DFT results

r²SCAN+rVV10 predicts that a Cl atom (bonded to 2 Al of the surface) of the adsorbed product of the step MoCl4* → MoCl3* + Cl* (earlier: MoCl5 dissociates at its bond to Cl) on bare Al(111) (coverage 0.91 per nm²) (remark: the product may have lower forms) has a shortest Cl–Al bond length to the surface of 2.34 Å, a largest Cl(adsorbate)–Al(surface) bond distance of 2.37 Å and a height above the topmost non-hydrogen atom of the adsorbate-free surface of 2.1 Å.

r²SCAN+rVV10 gives a free-standing (110) film of 6 cation layers cut from tetragonal (P42/nmc) HfO2 (indexed on a 3.6 × 3.6 × 5.2 Å cell, with 1 × (O replaced by 2 F) on each face per 26 Å² cell) (remark: not checked against measurements; it may have no barrier to the lower form; the bare film was held to its symmetry; only metastable) a ΔE per O → 2 F exchange vs. the bare slab (HF in, H₂O out, negative if favorable) of -2.821 eV and an ionization potential change ΔI compared with the bare slab (bulk valence band top to vacuum level, both faces averaged) of 0.34 eV.

rev-vdW-DF2 predicts that Al(CH₃)₂F adsorbed on RhAl(110) exposing both Al and Rh atoms has a nearest surface Rh distance from adsorbate Al of 2.52 Å, a shortest adsorbate-surface Al-Al bond length of 2.76 Å, a nearest surface Rh distance from adsorbate C of 2.27 Å, a nearest surface Al distance from adsorbate F of 1.91 Å, a longest Al-C bond length in the adsorbate of 2.27 Å and an Al–F bond length in the adsorbate of 1.83 Å.

r²SCAN predicts that a threefold-coordinated Ga with a dangling bond, bonded to two As and one O, near the interface of Al₂O₃ on the Ga-terminated GaAs(001) surface (0.5 Å into the GaAs from interface 2, the lower cation-terminated (001) face of GaAs against Al2O3, total charge +1, reaction: Ga-H → bare Ga + H in a nearby bond) (remark: one path at one site in one model; not checked against measurements) has an energy of the transition state relative to the neutral passivated site alone and a hole at the valence edge of GaAs of 1.76 eV and an energy of the final state relative to the neutral passivated site alone and a hole at the valence edge of GaAs of 1.64 eV.

r²SCAN predicts that a Zn atom (bonded to 4 O; 2.37 Å from the defect) at interstitial H (charge +1; as a hydroxyl; nearest metals Zn at 2.2 Å, Zn at 2.4 Å, Zn at 2.5 Å, Ga at 2.5 Å and In at 2.7 Å) in amorphous multicomponent oxide with In, Ga and Zn cations in a mole ratio of 1:1:2 (remark: such values missed their lab check; a learned potential made the glass) has a ⁶⁷Zn NMR quadrupolar coupling parameter C_Q of 26.5 MHz and an asymmetry parameter η of the electric field gradient tensor of 0.61.

LC-ωPBE-D3(BJ)/SMD//B3LYP-D4 gives the aqueous cleavage of the Ga-N bond of Ga(OH)2(H2O)-NHGa(OH)2(H2O) (a cluster model of GaN) by NH3 (3 further explicit waters, etchant at 1 mol/L, a path on which the metal first binds the new group) (remark: this method missed its lab check; includes the metal's uptake of water; the metal may hold too few waters; forms with a further bridge, which can be much lower, were left out) a ΔG of the reactant complex vs. separated reactants (25 °C) of -20.5 kJ/mol, a first transition-state free energy referenced to the reactants at infinite separation (gallium–nitrogen bond formation, 25 °C) of 22.8 kJ/mol, an intermediate free energy referenced to the free reactants (bond not yet broken, entering group other than water bonded to the metal, 25 °C) of -16.4 kJ/mol, a Gibbs free energy of TS2 (Ga–N bond cleavage) relative to the separated reactants at 25 °C of 43.9 kJ/mol and a Gibbs free energy change from the separated reactants to the product complex at 25 °C of -30.7 kJ/mol.

optB88-vdW on rev-vdW-DF2 geometries gives an ordered monolayer of the phosphonic acid C11H25O3P (R-PO(OH)2 → RPO3H* + ½ H2, R = undecyl) on bare Mo(110) (4.77 molecules per nm², 1 per cell) (remark: this kind of calculation missed its lab check; such changes were mostly too negative; noisy by about 0.05 eV) a work-function modification Δϕ due to the coating of -2.66 eV.

rev-vdW-DF2 gives outward hopping of N atoms at the Al-terminated (001) facet of θ-CuAl₂ (the most weakly bound atom of an adsorbed layer of 9.6 N atoms/nm² (7 per cell), with the others left on the surface, from its most stable site 2.15 to 4.3 Å deep to that up to 2.15 Å deep) (remark: not checked against measurements; the layer reconstructs the surface, and other reconstructions may be lower; a whole plane shifted sideways, so it may depend on the slab's size; metastable, as a structure with another adatom moved lies lower; a lower minimum on the inner side makes the barrier from there higher; the saddle leads to a state with another adatom moved) an Ea (overall, without ZPE) of 1.20 eV, a ZPE correction to the activation energy of -0.03 eV and a kinetic prefactor (300 °C) of 9.4e+12 s⁻¹.

B3LYP-D4/C-PCM predicts that the first transition state in the aqueous oxidation of the Si-H bond of Si(OSiH3)(SiH3)2-H (a cluster model of silicon's native oxide) by H2O2 (3 further explicit waters, etchant at 1 mol/L, multistep oxidation; at this point: Si-O forms and 2 H transfers) has a distance between the central Si and the leaving H of 1.493 Å, an imaginary frequency magnitude of 528 cm⁻¹, a Si-O distance (forming bond) of 1.926 Å and an angle of the bond being formed to the leaving-group bond of 86 °.

HSE06 gives a vacancy of O in InGaZnO4 (space group P2/m) (with its cations ordered, in its lowest form at each charge) (remark: its two charges lie on unlike sites or axes; not checked against measurements) a (+2/0) charge transition level above the VBM at -1.5% hydrostatic volume change of 2.463 eV, a (+2/0) charge transition level above the VBM at +1.5% hydrostatic volume change of 2.682 eV, a CTL (+2/0) referenced to the valence band edge, -2% in-plane biaxial strain on (001) of 2.567 eV, a CTL (+2/0) referenced to the valence band edge, +2% in-plane biaxial strain on (001) of 2.587 eV, a CTL (+2/0) referenced to the valence band edge at -1% strain, uniaxial loading along [100] of 2.550 eV and a CTL (+2/0) referenced to the valence band edge at +1% strain, uniaxial loading along [100] of 2.587 eV.

HSE06 ΔSCF predicts that an O atom (bonded to 2 Si at 1.62 Å with an angle of 147°; 2.5 Å into the amorphous SiO2 from the Si0.75Ge0.25/SiO2 interface at the channel's upper face) in a stack of HfO₂/SiO₂ on Si₀.₇₅Ge₀.₂₅(001) pseudomorphically strained to Si (remark: atoms' shifts narrowly missed their lab check; one small model of the interface; the alloy is an ordered stand-in) has a ΔEB(O 1s) relative to the average inside the amorphous SiO₂ on the upper channel face of 0.00 eV.

r²SCAN+rVV10 predicts that the reaction [C4H9S]* + Hf(NMe2)4 → NMe2* + [C4H9S]Hf(NMe2)3 (Hf(NMe2)4 = tetrakis(dimethylamido)hafnium) at a full inhibitor layer of butanethiol (bound by BuSH + OH* → C4H9S* + H2O; 3.0 per nm²) on hydroxylated monoclinic ZrO₂ (-111) surface with a bridging OH density of 4.5 nm⁻² (1.33 nm² cell) (remark: not checked against measurements) has a net reaction energy with reactants and products at infinite separation of 0.67 eV.

PBEsol (partly with r²SCAN force constants) + T-matrix and Boltzmann transport gives a substitutional iron impurity at the boron site in c-BN (neutral, 5 unpaired electrons) (remark: the same calculation in r2SCAN missed its lab check; leaves out scattering by the defect's spin or reorientation) a κph (T = 300 K, n_def = 1 × 10¹⁷ cm⁻³) of 864 W m-1 K-1, a lattice thermal conductivity (LTC) with 1 × 10^18 defects/cm^3 at room temperature of 832 W m-1 K-1, a kL (300 K, defect conc. 1e19 cm⁻³) of 685 W m-1 K-1, a phononic thermal conductivity at room temperature with 1 × 10²⁰ defects per cubic centimeter of 357 W m-1 K-1 and a lattice thermal conductivity at room temperature for a defect concentration of 1 × 10²¹ cm⁻³ of 113 W m-1 K-1.

r²SCAN predicts that a substrate-free layer, 0.59 nm thick, parallel to the (101) plane of tetragonal MoSi₂ (space group I4/mmm) (6 atomic layers, both faces Si-terminated and cut 0.99 Å above the next Mo layer) has a density of states at the Fermi level of 0.449 states/(eV atom).

r²SCAN+rVV10 predicts that charge-compensated Y/Ti co-doped polar orthorhombic ZrO₂ (Pca2_1) with Y on 6.25% and Ti on 3.12% of cation sites and vacancies on 1.56% of O sites (stress-free, one quasi-random Zr29Y2TiO63 cell, uniform polarization reversal with the polar and spacer layers swapping roles) has a mean anion shift relative to the cation sublattice of 0.522 Å and a Z* of an anion averaged over its travel of -1.97 e.

r²SCAN+rVV10 predicts that a shorted capacitor of polar (Pca21) Hf0.5Zr0.5O2 (001) between NbN(110) electrodes (8 cation planes thick, ordered alloy, rock-salt NbN strained to fit the film, abrupt single-domain model, polarization counted from cubic fluorite, at the interface that the polarization points away from) (remark: not checked against measurements; the film reconstructed here) has a Hf(film)–Nb(electrode) contacts per unit interface area of 11.4 per nm², a shortest Hf(film)–Nb(electrode) distance of 2.91 Å and an avg. contact length, film Hf to electrode Nb of 3.42 Å.